{"formula": "ordered Na2Si0.5Ge0.5S3", "sg": "Cm, no. 8", "xc": "PBE", "enthalpy of formation [eV per atom]": -0.93}
{"formula": "MoSnS4", "sg": "Cm, no. 8", "case": "2D sheet, 1L", "xc": "LDA", "enthalpy of formation [eV per atom]": -0.49}